Simulation summary

When the reaction MoCl5 → MoCl4* + Cl* at a full inhibitor layer of (dimethylamino)trimethylsilane (bound by SiMe3(NMe2) → SiC4H12N* + CH3*; 0.9 per nm²) on bare amorphous Al2O3 surface (surface cell area 1.11 nm², p = 10 Pa) is calculated with transition-state theory on r²SCAN+rVV10 (remark: not checked against measurements; an unconfirmed saddle; one patch of a glass that a learned potential made; with estimated vibrations), the Arrhenius activation energy of the reaction from the adsorbed state at 400 °C is 0.47 eV, the log10 A (s⁻¹), reaction from the adsorbed state, 400 °C is 13.2, the log10 of the surface reaction rate constant relative to the adsorbed state, k in s⁻¹, T = 400 °C is 9.7, the decadic logarithm of the reverse reaction rate constant, k in s⁻¹, at 400 °C is 8.0 and the log₁₀ of the forward reaction rate per surface site (s⁻¹) at 400 °C, back reaction ignored is 4.1.
When the reaction [C2H5O]* + Ru(tmm)(CO)3 → [C2H5O]Ru(tmm)(CO)2* + CO (Ru(tmm)(CO)3 = tricarbonyl(trimethylenemethane)ruthenium) at a full inhibitor layer of ethanol (bound by EtOH + OH* → C2H5O* + H2O; 5.6 per nm²) on Cu2O(100) with 5.6×10¹⁴ cm⁻² bridging OH (copper native oxide model) (surface cell area 1.43 nm², p = 10 Pa) is calculated with transition-state theory on rev-vdW-DF2//r²SCAN+rVV10 (remark: not checked against measurements; from a constrained structure, not a true saddle; with estimated vibrations), the Arrhenius activation energy of the reaction from the adsorbed state at 250 °C is 4.14 eV, the log10 of the surface reaction rate constant relative to the adsorbed state, k in s⁻¹, T = 250 °C is -27.0 and the log10 of the reaction probability per impingement at T = 250 °C is -42.3.
When the reaction O-H* + Ru(cymene)(chd) → O-Ru(cymene)(chd·H)* (Ru(cymene)(chd) = (1,3-cyclohexadiene)(p-cymene)ruthenium) at a full inhibitor layer of acetic acid (bound by AcOH + OH* → C2H3O2* + H2O; 0.7 per nm²) on methylated amorphous SiO2 with 2.8 × 10¹⁴ Si-CH3/cm² and 1.4 × 10¹⁴ OH/cm² (SiOCH model) (surface cell area 1.45 nm², p = 10 Pa) is calculated with transition-state theory on rev-vdW-DF2//r²SCAN+rVV10 (remark: not checked against measurements; from a constrained structure, not a true saddle; one patch of a glass that a learned potential made; the slab may have a lower form; with estimated vibrations), the Arrhenius activation energy of the reaction from the adsorbed state at 250 °C is 1.96 eV, the log10 of the surface reaction rate constant relative to the adsorbed state, k in s⁻¹, T = 250 °C is -7.0, the decadic logarithm of the reverse reaction rate constant, k in s⁻¹, at 250 °C is 0.8 and the log₁₀ of the forward reaction rate per surface site (s⁻¹) at 250 °C, back reaction ignored is -16.2.
We ran transition-state theory on optB88-vdW//r²SCAN+rVV10 on the reaction [C6H13S]* + Hf(NMe2)4 → NMe2* + [C6H13S]Hf(NMe2)3 (Hf(NMe2)4 = tetrakis(dimethylamido)hafnium) at a full inhibitor layer of hexanethiol (bound by HexSH → C6H13S* + ½ H2; 6.1 per nm²) on bare Cu(111) (1.48 nm² cell, gas at 10 Pa) (remark: not checked against measurements; a surface atom is drawn up, over an unknown barrier; an inhibitor lifts off the surface, over an unknown barrier; from a constrained structure, not a true saddle; with estimated vibrations) and found that its Arrhenius activation energy of the reaction from the adsorbed state at 250 °C is 3.25 eV, its log10 of the surface reaction rate constant relative to the adsorbed state, k in s⁻¹, T = 250 °C is -21.4 and its log10 of the reaction probability per impingement at T = 250 °C is -35.5.
We ran transition-state theory on rev-vdW-DF2//r²SCAN+rVV10 on the reaction Ru(tmm)(CO)3 → Ru(tmm)(CO)2* + CO (Ru(tmm)(CO)3 = tricarbonyl(trimethylenemethane)ruthenium) at a full inhibitor layer of (dimethylamino)trimethylsilane (bound by SiMe3(NMe2) + H* → SiC3H9* + C2H7N; 2.5 per nm²) on amorphous HfO2 with 6.7 OH per 100 Å² of surface (surface cell area 1.19 nm², p = 10 Pa) (remark: not checked against measurements; a higher saddle may lie on the way; an unconfirmed saddle; one patch of a glass that a learned potential made; with estimated vibrations) and found that its Arrhenius activation energy of the reaction from the adsorbed state at 250 °C is 3.01 eV, its log10 of the surface reaction rate constant relative to the adsorbed state, k in s⁻¹, T = 250 °C is -15.8, its decadic logarithm of the reverse reaction rate constant, k in s⁻¹, at 250 °C is 8.4 and its log10 of the reaction probability per impingement at T = 250 °C is -29.0.
We ran transition-state theory on HSE06-D3(BJ)//r²SCAN+rVV10 on the reaction N-H* + HfCl4 → N-HfCl3* + HCl at a full inhibitor layer of butylamine (bound by BuNH2 → C4H11N*; 1.7 per nm²), less one molecule per cell, on amorphous Si3N4 with 4.3×10¹⁴ cm⁻² NH2 and 4.3×10¹⁴ cm⁻² NH (surface cell area 1.16 nm², p = 10 Pa) (remark: not checked against measurements; from a constrained structure, not a true saddle; its edge-sharing tetrahedra may be unusually reactive; one patch of a glass that a learned potential made; the products lie above the transition state; the slab has a lower form; with estimated vibrations) and found that its Arrhenius activation energy of the reaction from the adsorbed state at 250 °C is 1.07 eV, its log10 of the surface reaction rate constant relative to the adsorbed state, k in s⁻¹, T = 250 °C is 2.8 and its log10 of the reaction probability per impingement at T = 250 °C is 0.0.
We ran transition-state theory on rev-vdW-DF2//r²SCAN+rVV10 on the reaction [C5H6O2]H* + TiCl4 → [C5H6O2]TiCl3* + HCl at a full inhibitor layer of acetylacetone (enol) (bound by Hacac → C5H7O2* + ½ H2; 2.5 per nm²) on Ru (0001), bare (surface cell area 1.57 nm², p = 10 Pa) (remark: not checked against measurements; from a constrained structure, not a true saddle; the top may be a constrained point on the way into the layer; with estimated vibrations) and found that its Arrhenius activation energy of the reaction from the adsorbed state at 250 °C is 0.35 eV, its log10 of the surface reaction rate constant relative to the adsorbed state, k in s⁻¹, T = 250 °C is 9.7 and its log10 of the reaction probability per impingement at T = 250 °C is -2.6.
When the reaction O-H* + butanal → O-(butanal·H)* on O-terminated TiN(111) with 1 ML O on the sites of the next N layer and H on 1/3 of the O atoms (surface cell area 0.93 nm², p = 10 Pa) is calculated with transition-state theory on r²SCAN+rVV10 (remark: this method missed its lab check on sticking probabilities), the Arrhenius activation energy of the reaction from the adsorbed state at 250 °C is 0.34 eV, the log10 A (s⁻¹), reaction from the adsorbed state, 250 °C is 11.6, the log10 of the surface reaction rate constant relative to the adsorbed state, k in s⁻¹, T = 250 °C is 8.3, the decadic logarithm of the reverse reaction rate constant, k in s⁻¹, at 250 °C is 9.8 and the log₁₀ of the forward reaction rate per surface site (s⁻¹) at 250 °C, back reaction ignored is 2.0.
When the reaction [C4H7O]* + HfI4 → I* + [C4H7O]HfI3* at a full inhibitor layer of butanal (bound by butanal → C4H7O* + ½ H2; 4.0 per nm²) on W (110), bare (surface cell area 1.48 nm², p = 10 Pa) is calculated with transition-state theory on r²SCAN+rVV10 (remark: not checked against measurements; from a constrained structure, not a true saddle; the top may be a constrained point on the way into the layer; with estimated vibrations), the Arrhenius activation energy of the reaction from the adsorbed state at 250 °C is 0.33 eV, the log10 A (s⁻¹), reaction from the adsorbed state, 250 °C is 12.1, the log10 of the surface reaction rate constant relative to the adsorbed state, k in s⁻¹, T = 250 °C is 8.9 and the log₁₀ of the forward reaction rate per surface site (s⁻¹) at 250 °C, back reaction ignored is -2.1.
When the reaction O-H* + TiCl4 → O-TiCl3* + HCl on amorphous TiO2 with 4.1 OH per 100 Å² of surface (surface cell area 1.46 nm², p = 10 Pa) is calculated with transition-state theory on ωB97M-V//r²SCAN+rVV10 (remark: r2SCAN+rVV10 missed its lab check on sticking probabilities; a higher saddle may lie on the way; one patch of a glass that a learned potential made; the adsorbed molecule has a nearly broken bond), the Arrhenius activation energy of the reaction from the adsorbed state at 250 °C is 0.47 eV and the log10 of the surface reaction rate constant relative to the adsorbed state, k in s⁻¹, T = 250 °C is 8.6.
We ran transition-state theory on optB88-vdW//r²SCAN+rVV10 on the reaction Hf(NMe2)4 → C8H23HfN4* + H* (by C-H scission; Hf(NMe2)4 = tetrakis(dimethylamido)hafnium) at a full inhibitor layer of butanethiol (bound by BuSH → C4H9S* + ½ H2; 5.9 per nm²) on Mo (110), bare (surface cell area 1.54 nm², p = 10 Pa) (remark: not checked against measurements; from a constrained structure, not a true saddle; the inhibitors move aside, over an unknown barrier; with estimated vibrations) and found that its Arrhenius activation energy of the reaction from the adsorbed state at 250 °C is 6.28 eV, its log10 of the surface reaction rate constant relative to the adsorbed state, k in s⁻¹, T = 250 °C is -51.4 and its log10 of the reaction probability per impingement at T = 250 °C is -63.8.
We ran transition-state theory on r²SCAN+rVV10 on the reaction Cl* + SiMe3(NMe2) → NMe2* + SiMe3Cl (SiMe3(NMe2) = (dimethylamino)trimethylsilane) on dimerized Si(100)-(2×1) surface saturated with one Cl atom per dimer atom (surface cell area 1.18 nm², p = 10 Pa) (remark: this method missed its lab check on sticking probabilities; a higher saddle may lie on the way) and found that its Arrhenius activation energy of the reaction from the adsorbed state at 250 °C is 1.91 eV, its log10 A (s⁻¹), reaction from the adsorbed state, 250 °C is 8.8, its log10 of the surface reaction rate constant relative to the adsorbed state, k in s⁻¹, T = 250 °C is -9.6, its decadic logarithm of the reverse reaction rate constant, k in s⁻¹, at 250 °C is -9.9 and its log10 of the reaction probability per impingement at T = 250 °C is -23.0.
We ran transition-state theory on ωB97M-V//r²SCAN+rVV10 on the reaction OH* + H2 → H* + H2O on amorphous MoO3 slab with a surface OH density of 4.1 per nm², modeling the native oxide on molybdenum (surface cell area 1.46 nm², p = 10 Pa) (remark: r2SCAN+rVV10 missed its lab check on barriers; a higher saddle may lie on the way; a lower path may exist; one patch of a glass that a learned potential made) and found that its Arrhenius activation energy of the reaction from the adsorbed state at 250 °C is 1.55 eV, its log10 of the surface reaction rate constant relative to the adsorbed state, k in s⁻¹, T = 250 °C is -3.9, its decadic logarithm of the reverse reaction rate constant, k in s⁻¹, at 250 °C is 11.0 and its log10 of the reaction probability per impingement at T = 250 °C is -18.6.